{"compound": "CaBaS2", "space_group": "R-3m", "system": "(11-20) surface, 8.5 Å film", "method": "HSE06@PBE", "computed minimum direct band gap [eV]": 3.324}
{"compound": "potassium platinum nickel hydride (K₄PtNiH₄)", "space_group": "P4/mmm", "system": "(110)-oriented surface, film thickness 11.4 Å", "method": "GGA-PBE", "computed bandgap [eV]": 0.23}
{"compound": "face-centered cubic Pd", "method": "PW91", "polycrystalline longitudinal sound velocity [km/s]": 4.313, "aggregate shear-wave velocity VS [km/s]": 1.761, "Debye temperature from elastic wave velocities [K]": 239.4, "experiment": "longitudinal speed of sound = 4.64 km/s (cubic, 0 K), transverse speed of sound = 1900 m/s (fcc), Debye temperature = 270 K (fcc)"}
{"compound": "indium aluminum sulfide (InAlS₃)", "space_group": "R32", "method": "GGA-PBEsol", "computed bandgap [eV]": 1.49}
{"compound": "niobium tungsten molybdenum selenide (NbW₂MoSe₈)", "space_group": "P6̄m2", "system": "P replacing Se (PSe) (site 3 of 4), 1 of 24 replaced", "method": "SevenNet-0 (machine-learned potential)", "remark": "doubtful: it includes the strain energy of another functional's geometry", "substitutional energy [eV]": 0.52}
{"compound": "hafnium tungsten oxide (HfWO₄)", "space_group": "Pmmm", "system": "(010)-oriented surface, film thickness 10.3 Å", "method": "MACE-MPA-0 (machine-learned potential)", "specific surface energy [J/m²]": 0.99}
{"compound": "cadmium zinc telluride (Cd₂ZnTe₃)", "space_group": "P3m1", "system": "(112̄0)-oriented surface, film thickness 9.2 Å", "method": "LDA", "remark": "doubtful: it includes the strain energy of another functional's geometry", "specific surface energy [J/m²]": 0.40}
{"compound": "cesium manganese phosphide (CsMnP)", "space_group": "P4/nmm", "system": "(100)-oriented surface, film thickness 5.7 Å", "method": "MACE-MPA-0 (machine-learned potential)", "specific surface energy [J/m²]": 0.41}